First-principles data

compound; space group; system; theory; remark; total energy minus that of the C2 configuration in which 40% of pairs are unlike [meV/atom]
YScAlIn3Te6; C2, no. 5; C2 order with 47% unlike pairs; BEEF-vdW; doubtful: it includes the strain energy of another functional's geometry; 11.45